DFT results

Crystal  System  Functional  Remark  C 1s core-level binding energy (CLBE, from the surface's pre-adsorption vacuum level, aligned to one measured peak) [eV]
(101) face of alpha-cristobalite SiO2 carrying 4.9 hydroxyls per square nanometre as single silanols  C atom (in C6H20HfN3O3Sn; bonded to 3 H and N; C-N 1.45 Å; one of 4 alike) of the adsorbed product of the step Sn-O-H* + Hf(NMe2)4 → Sn-O-Hf(NMe2)3* + HNMe2 (earlier: SnCl4 binds at O-H and loses Cl as HCl, then H2O replaces the grafted group's Cl with OH, releasing HCl (three times)), coverage = 0.61/nm2  HSE06 ΔSCF on r²SCAN+rVV10 geometries  its lab check passed, but had no case like this; the product may have lower forms  291.11